Within DFT (PBEsol), AlFeBi2O6 [R3] (under +2.25% shear between [0001] and [11-20]) is found to have a maximum local spin moment of 3.949 μB, a strain energy per atom of 0.894 meV/atom and a shear stress component of 1.122 GPa.

Within DFT (PBE), CrB-type YSi [Cmcm] (under biaxial strain of +1.2% in the (100) plane) is found to have a longest Si–X distance (X = first-shell neighbor) of 2.528 angstrom and a strain along the (100) plane normal of -0.760 %.

Pt7Cu3 [C2] was studied in EAM (force field), where its mean atomic volume equals 13.8 Å³/atom.

AgRe4 [I4/mmm] was studied in DFT (PBE), where its electronic DOS in a window of about ±0.2 eV centered on the Fermi energy equals 1.001 states/eV per atom.